Calculations on orthorhombic FrHgPuSe3 [Cmcm, No. 63] with DFT-HSE06 yield a computed minimum direct energy gap of 1.73 eV.

Calculations on Ba2TiSe5 [P21/c] with DFT-HSE06 yield a computed minimum direct energy gap of 2.32 eV and a computed E_gap with SO coupling of 2.29 eV.

With DFT-HSE06, we obtain for trigonal AcMgOsO6 [P312, No. 149] a computed minimum direct energy gap of 1.31 eV.

With DFT-HSE06, we obtain for Na6CoF8 [Fm-3m] a computed minimum direct energy gap of 5.15 eV.

With r2SCAN+rVV10, we obtain for monoclinic Cs2ReI4Br2 [C2/m, No. 12] a computed minimum direct energy gap of 1.60 eV and a computed E_gap with SO coupling of 1.37 eV.

Calculations on orthorhombic BaSO4 (barium sulphate) [Pnma, No. 62] with GW (G0W0@r2SCAN) yield a computed minimum direct energy gap of 9.62 eV, a quasi-particle pole strength at the valence band top of 0.81, a quasiparticle residue at the bottom of the conduction band of 0.87, a computed E_gap with SO coupling of 9.59 eV and a computed smallest same-k valence-to-conduction gap with SOC of 9.62 eV.

With GW (G0W0@r2SCAN), we obtain for tetragonal CsSH (cesium hydrogen sulfide) [I4/m, No. 87] a computed minimum direct energy gap of 5.94 eV, a quasi-particle pole strength at the valence band top of 0.78, a quasiparticle residue at the bottom of the conduction band of 0.84, a computed E_gap with SO coupling of 5.94 eV and a computed smallest same-k valence-to-conduction gap with SOC of 5.94 eV.

Calculations on monoclinic SrLa7Cu4Sn4O24 [Pm, No. 6] with DFT-HSE06 yield a computed minimum direct energy gap of 0.50 eV.

Calculations on Sr3WO6 [C2/m] with DFT-HSE06 yield a computed minimum direct energy gap of 4.64 eV, a computed E_gap with SO coupling of 4.41 eV and a computed smallest same-k valence-to-conduction gap with SOC of 4.62 eV.

With DFT-HSE06, we obtain for orthorhombic NaNb2O4(PO4) [P212121, No. 19] a computed minimum direct energy gap of 4.10 eV and a computed E_gap with SO coupling of 3.94 eV.

With DFT-HSE06, we obtain for rhombohedral KPbBr3 (potassium lead tribromide) [R3c, No. 161] a computed minimum direct energy gap of 3.27 eV, a computed E_gap with SO coupling of 2.12 eV and a computed smallest same-k valence-to-conduction gap with SOC of 2.13 eV.

With DFT-HSE06, we obtain for monoclinic C4H12N18O4Zn [P21/c, No. 14] a computed minimum direct energy gap of 4.84 eV and a computed E_gap with SO coupling of 4.84 eV.

Calculations on trigonal CoPaI6 [P-31m, No. 162] with r2SCAN+U+rVV10 yield a computed minimum direct energy gap of 1.18 eV and a computed E_gap with SO coupling of 1.01 eV.

Calculations on trigonal CaMg(SO4)2 [P-3m1, No. 164] with DFT-HSE06 yield a computed minimum direct energy gap of 7.81 eV and a computed E_gap with SO coupling of 7.81 eV.

Calculations on rhombohedral BaMg2(AsO4)2 [R-3, No. 148] with DFT-HSE06 yield a computed minimum direct energy gap of 5.76 eV and a computed E_gap with SO coupling of 5.74 eV.

Calculations on cubic Ba2LuTaO6 (barium lutetium tantalate) [Fm-3m, No. 225] with GW (G0W0@r2SCAN) yield a computed minimum direct energy gap of 5.56 eV, a quasi-particle pole strength at the valence band top of 0.76, a quasiparticle residue at the bottom of the conduction band of 0.83, a computed E_gap with SO coupling of 5.32 eV and a computed smallest same-k valence-to-conduction gap with SOC of 5.32 eV.

With DFT-HSE06, we obtain for orthorhombic CH10AlFN2O6P2 [Cmcm, No. 63] a computed minimum direct energy gap of 7.45 eV and a computed E_gap with SO coupling of 7.34 eV.

With DFT-HSE06, we obtain for tetragonal NaGaGeO4 [I-4, No. 82] a computed minimum direct energy gap of 5.33 eV and a computed E_gap with SO coupling of 5.23 eV.

Experiment gives Cu2O (cuprite, Pn-3m) a band gap of 2.06 eV. Experiment gives Cu2O (phase not stated) a band gap of 2.1 eV (direct, formed by oxidation in air at 1000-1030 C). With DFT-HSE06, we obtain for tetragonal Cu2O (dicopper oxide) [I41/amd, No. 141] a computed minimum direct energy gap of 1.48 eV and a computed E_gap with SO coupling of 1.37 eV.

With DFT-r2SCAN, we obtain for rhombohedral Bi3CmO6 [R3, No. 146] a computed minimum direct energy gap of 2.77 eV.

Calculations on triclinic C9H9NO2S [P-1, No. 2] with DFT-HSE06 yield a computed minimum direct energy gap of 5.22 eV and a computed E_gap with SO coupling of 5.22 eV.

With DFT-HSE06, we obtain for monoclinic SrSb2F12 [C2, No. 5] a computed minimum direct energy gap of 7.39 eV, a computed E_gap with SO coupling of 7.32 eV and a computed smallest same-k valence-to-conduction gap with SOC of 7.38 eV.

With DFT-r2SCAN, we obtain for Yb3Al5O12 [Ia-3d] a computed minimum direct energy gap of 1.12 eV and a computed E_gap with SO coupling of 0.84 eV.

Calculations on rhombohedral KLaO2 [R-3m, No. 166] with GW (G0W0@r2SCAN) yield a computed minimum direct energy gap of 5.87 eV, a quasi-particle pole strength at the valence band top of 0.76, a quasiparticle residue at the bottom of the conduction band of 0.84, a computed E_gap with SO coupling of 5.79 eV and a computed smallest same-k valence-to-conduction gap with SOC of 5.79 eV.